DFT results

KLiTe [No. 129] (-1% [001] uniaxial strain) was studied in PET-OMat-S (machine-learned potential), where its energy relative to the unstrained cell equals 0.216 meV/atom and its uniaxial stress, positive in tension equals -0.232 GPa.
CuAu-ordered InGaP₂ (+3% (001) biaxial strain) was studied in rev-vdW-DF2, where its energy relative to the unstrained cell equals 12.36 meV/atom and its mean in-plane stress, positive in tension equals 2.795 GPa.
B3N2As [I-4m2] (-1.6% biaxial strain in the (001) plane) was studied in GFN1-xTB (tight binding), where its energy relative to the unstrained cell equals 7.788 meV/atom and its mean in-plane stress, positive in tension equals -9.698 GPa.
Within PBE, rock-salt BaSe [Fm-3m] (+2% biaxial strain in the (001) plane, other dimensions held) is found to have an energy relative to the unstrained cell of 7.966 meV/atom and a mean in-plane stress, positive in tension of 1.589 GPa.